Calculated properties

Formula, Space group, System, Functional, Remark, Specific surface energy [J/m²]
ScTi2N3, Immm, (010) surface, r2SCAN, -, 1.44
CoNi2Si6, C2/c, "(13-3) surface, no spin", PBEsol, -, 1.65
Pr4W8Si8C3, P4/mmm, (102) surface, r2SCAN, -, 1.89
selenium(II) chloride (SeCl2), "P212121, no. 19", (102) surface, r2SCAN+D4, -, 0.13
(20-21)-oriented MgTa3N4 surface, "P63/mmc, no. 194", -, r2SCAN, -, 2.53
thallium gallium ditelluride (TlGaTe2), "I4/mcm, no. 140", (321) surface, r2SCAN, -, 0.22
LaHfZr4GeNbO16, P21, (10-2) surface, r2SCAN, -, 1.54
(100)-oriented ScGaTi2NbSbO12 surface, "Cm, no. 8", -, r2SCAN, -, 1.13
(001)-oriented NaLiCa4Sb2O2 surface, "I4/mmm, no. 139", -, r2SCAN+rVV10, -, 1.21
Ca2La3GeAs2N, Cmcm, (001) surface, r2SCAN, -, 0.94
(01-12)-oriented Sr3LaTiNb3O12 surface, "R-3m, no. 166", -, r2SCAN, -, 1.36
MgInS2, Fd-3m, (110) surface, r2SCAN, perhaps lowered by a distortion, 0.17